DFT results

[DFT (r2SCAN)] C diffusion along the Σ13 (431)[-111] symmetric tilt grain boundary in fcc Cu (remark: this method missed its lab check): energy change on segregation from the lowest-energy site in bulk Cu (negative if energetically favourable) = -0.86 eV